DFT results

A surface O atom (bonded to H and Si, and to Ga of the adsorbate; donating an H bond to O; 0.2 Å below the adsorbate-free surface's top heavy atom) beside intact adsorbed GaMe3 on (101) surface of α-cristobalite SiO2 with a single-silanol density of 4.9 nm⁻² (coverage 0.61 per nm²) was studied in r²SCAN+rVV10, where its bond length O-H equals 0.97 Å, its bond length O-Si equals 1.65 Å, its bond length O-Ga (to the adsorbate) equals 2.26 Å and its hydrogen-bond length from H to its acceptor (donated to O) equals 2.26 Å.
A surface O atom (bonded to H and 2 Al, and to C of the adsorbate; donating 2 H bonds to O; 0.1 Å above the adsorbate-free surface's top heavy atom) beside intact adsorbed CF2 on hydroxylated alpha-phase Al2O3 (0001) with 15.3 × 10¹⁴ bridging OH groups per cm² (coverage 0.73 per nm²) was studied in r²SCAN+rVV10, where its bond length O-H equals 1.00 Å, its shortest bond length O-Al equals 1.93 Å, its longest bond length O-Al equals 2.19 Å, its bond length O-C (to the adsorbate) equals 1.57 Å and its shortest hydrogen-bond length from H to its acceptor (donated to O) equals 1.90 Å.